{"formula": "nickel monoaluminide", "sg": "Pm-3m, cubic", "case": "free-standing (100) nanofilm (thickness 0.72 nm), conduction along [011] at 300 K, ordered array of 6.1 oxygen adatoms per nm² on the upper face of 5 atomic layers ending in aluminum on both sides", "xc": "PBEsol on rescaled r²SCAN geometries", "remark": "not checked against measurements; for the clean film: a slightly lower magnetic state may exist", "ratio to the clean film's ballistic conductance (along the same crystal direction)": 0.727}
{"formula": "gaseous NbO(OH)3", "case": "name: trihydroxooxoniobium", "xc": "PBE0-D3(BJ)//ωB97X-D3(BJ)", "remark": "not checked against measurements", "vertical ionization energy [eV]": 11.35, "adiabatic ionization energy [eV]": 10.19, "adiabatic electron affinity [eV]": 0.15, "anion vertical detachment energy [eV]": 1.33}
{"formula": "SbCl2(PH3) + Cl⁺ + 2e⁻ channel in the electron ionization of gas-phase SbCl3(PH3)", "xc": "ωB97M-V//ωB97X-D3(BJ)", "remark": "not checked against measurements", "thermochemical threshold energy at 0 K [eV]": 16.35}
{"formula": "a free-standing (101) film of 8 cation layers cut from polar orthorhombic (Pca21) Hf0.5Zr0.5O2", "case": "polar axis c, Hf and Zr in alternate planes, with 1 × (NH2⁻ added on the positive face and H⁺ added on the negative face) per 37 Å² cell", "xc": "HSE06 on r²SCAN+rVV10 geometries", "remark": "not checked against measurements; sensitive to the arrangement of H; the k-mesh can miss a band edge", "electron affinity (from the bulk band edge, polarization's positive face) [eV]": 1.60, "electron affinity (from the bulk band edge, polarization's negative face) [eV]": 1.09}
{"formula": "the reaction SiH3N(CH3)2* → SiH2N(CH3)2* + H* on Co/Si-terminated CoSi(100) precovered with 1.3 iPr-amd per nm²", "case": "1.56 nm² cell, iPr-amd: N,N'-diisopropylacetamidinate", "xc": "optB88-vdW//rev-vdW-DF2", "remark": "the same calculation in rev-vdW-DF2 missed its lab check on clean surfaces' barriers; it may split as it lands", "activation barrier from the adsorbed reactant [eV]": 0.08}
{"formula": "low-density amorphous InGaZnO4 (4.75 g/cm³)", "case": "Ga atom (neighbours O at 1.81, 1.83, 1.94 and 1.97 Å; nearest metal Zn at 2.87 Å), quenched, defect-free, sample ID 7", "xc": "LAK ΔSCF on r²SCAN geometries", "remark": "not checked against measurements; a learned potential made the glass", "core-level Ga 2p binding-energy shift (relative to its element's mean in the defect-free film) [eV]": 0.33}
{"formula": "Zr-for-Al substitution at the (10-10) 180° domain wall of wurtzite-structure AlN", "case": "zigzag inversion domain wall IDB*, defect charge +1, one defect in every 93 Å² of wall plane, wall held planar throughout its motion", "xc": "LDA on r²SCAN+rVV10 geometries", "remark": "not checked against measurements", "barrier for the same area of wall without the defect [eV]": 2.976}
{"formula": "first transition state in the aqueous cleavage of the Si-O bond of Si(OH)2F-OSiH3 (a cluster model of SiO2) by acid hydrolysis with H3O⁺", "case": "3 further explicit waters, etchant at 1 mol/L, associative path; at this point: Si-O forms", "xc": "B3LYP-D4/C-PCM", "Si-O distance (bond to the leaving group) [Å]": 1.621, "magnitude of the imaginary frequency [cm-1]": 141, "Si-O distance (forming bond) [Å]": 2.255, "angle between the forming bond and the bond to the leaving group [degrees]": 81}
{"formula": "polar orthorhombic (Pca21) Hf0.5Zr0.5O2 with Gd on 6.25% of the cation sites, Sc on 6.25% of the cation sites and compensating vacancies on 3.12% of the O sites", "case": "stress-free, one quasi-random Hf14Zr14Gd2Sc2O62 cell, single domain, axis 1 the long one and 3 along the polarization as counted from fluorite", "xc": "r²SCAN", "remark": "not checked against measurements; the polar phase is strongly distorted", "piezoelectric constant d31 [pm/V]": 2.3, "piezoelectric constant d32 [pm/V]": -2.0, "piezoelectric constant d15 [pm/V]": 4.5, "piezoelectric constant d24 [pm/V]": 13.7}
{"formula": "clean ruthenium (0001) surface", "case": "reaction BuNH2 → C4H10N* + H* (by C-H scission; BuNH2 = butylamine), cell footprint 1.01 nm²", "xc": "rev-vdW-DF2//r²SCAN+rVV10", "remark": "r2SCAN+rVV10 missed its lab check on barriers", "activation barrier (from the adsorbed state) [eV]": 0.60, "transition-state energy (relative to the separated reactants) [eV]": -1.01}
{"formula": "P on the W site at the (112)[1-10] symmetric tilt grain boundary in C11b WSi2", "case": "solute concentration at the boundary of 1 atom/0.82 nm²", "xc": "r²SCAN", "remark": "not checked against measurements; the solute relaxes over 1 Å off that site", "segregation energy from a substitutional site in bulk WSi2 (negative if bound) (most stable site) [eV]": -2.57}
{"formula": "IrMo2B2", "sg": "Pnnm, orthorhombic", "case": "relaxed using the r2SCAN functional, c the shortest axis and b the longest", "xc": "r²SCAN + spin-orbit coupling + Boltzmann transport with a constant mean free path", "remark": "not checked against measurements", "transverse orbital magnetoresistance Δρ/ρ (averaged over three axes, with field times mean free path at 100 T nm) [%]": 3.8, "transverse orbital magnetoresistance Δρ/ρ (averaged over three axes, with field times mean free path at 1000 T nm) [%]": 74, "longitudinal orbital magnetoresistance Δρ/ρ (averaged over three axes, with field times mean free path at 100 T nm) [%]": 0.93, "longitudinal orbital magnetoresistance Δρ/ρ (averaged over three axes, with field times mean free path at 1000 T nm) [%]": 16}